hybrid DFT (HSE06) gives ordered TiGe₀.₅Si₁.₅ [P4/mmm] (on the lattice of W2GeSi3) a N(E) within ~0.4 eV of E_F of 0.626 states/eV per atom.
SevenNet-0 (machine-learned potential) gives Zn2Ga3AlO8 [R-3m] an average volume per atom of 10.5 Å³ per atom.
HSE03 gives NaCu2AsTe4 [I-42m] a theoretical lowest direct bandgap of 0.931 eV and a harmonic mean of the directional hole effective masses of 0.547 mₑ.
PET-MAD-S 1.6 (machine-learned potential) predicts that SrPd2P4 [I4/mmm] has a lowest zone-centre optic mode frequency (negative when imaginary) of 42.71 1/cm.